DFT results

| Compound | Symmetry | Functional | Average volume per atom [Å^3/atom] |
|---|---|---|---|
| tetragonal Ag₂MgGeS₄ | I-42m, No. 121 | vdW-DF3-opt1 | 22 |
| rhombohedral IrCaGe₂ | R-3m, No. 166 | GGA-PBEsol | 19 |